Computed values

MoTeSe (P$\bar{3}$m1, No. 164) / r²SCAN+D4 / average volume per atom: 23.2 Å^3/atom
LaMoSbO$_6$ (P$\bar{4}$2$_1$m, No. 113) / r²SCAN / formation energy per atom: -2.43 eV atom⁻¹
TaCoNi$_2$ (Amm2, No. 38) / r²SCAN / maximum local magnetic moment: 0.67 Bohr magnetons / net magnetization: 0.00 T / magnitude of the spin polarisation of the Fermi-level density of states: 0.00 % / lowest energy among non-FM spin configurations, referenced to FM: -7 meV per magnetic atom
ZnBe$_3$Te$_4$ (Pmn2$_1$, No. 31) / r²SCAN / ρ$_{calc}$: 5.21 g/cm^3 / formation energy ΔE$_{cp}$ relative to the most competing phases: 13 meV per atom / E$_{coh}$ per atom: 3.22 eV atom⁻¹
Ge$_2$SiO$_6$ (P4$_2$/mnm, No. 136), F$_\text{i}$ / the study of a defect (r²SCAN, against HSE06's band edges) / formation energy of the defect with the Fermi level at mid-gap, under growth conditions that favour it: 5.86 eV / interstitial incorporation energy of fluorine from its elemental phase, with the Fermi level at the centre of the band gap: 3.32 eV
Ca$_2$MnN$_3$ (C2/c, No. 15) / r²SCAN / ρ$_{calc}$: 3.65 g/cm^3 / E$_{coh}$ per atom: 4.61 eV atom⁻¹
LaScPd (Amm2) / r²SCAN / compression modulus: 62 GPa
BeF2 (P-1) / r²SCAN+rVV10 / magnetic moment per atom: 0.00 μB/atom
ThIr2As (P21/c) / r²SCAN / formation energy per atom: -0.83 eV atom⁻¹
Nb$_3$V$_7$O$_{20}$ (Cm, No. 8), (010)-oriented surface / r²SCAN / work function: 5.39 eV
CdIn$_2$GeN$_4$ (Pmn2$_1$, No. 31) / HSE / formation energy per atom: 0.03 eV atom⁻¹
magnesium metastannate (R3c, No. 161) / HSE / theoretical minimum direct energy gap: 4.26 eV
Ac$_4$Be$_3$O$_9$ (P2$_1$, No. 4) / r²SCAN / formation energy ΔE$_{cp}$ relative to the most competing phases: 32 meV per atom
IrWTe4 (Pmn21) / r²SCAN+rVV10 (remark: the magnetic order is undecided) / magnetic moment per atom: 0.00 μB/atom
Ge3As2Te6 (R-3m) / vdW-DF3-opt2 / ρ$_{calc}$: 6.29 g/cm^3 / formation energy ΔE$_{cp}$ relative to the most competing phases: 8 meV per atom; vs measured: density = 6.29 g/cm³ (trigonal, X-ray density)
LiSr$_4$AsTe$_2$Se (P6$_3$/mmc, No. 194) / r²SCAN+rVV10 / magnetic moment per atom: 0.00 μB/atom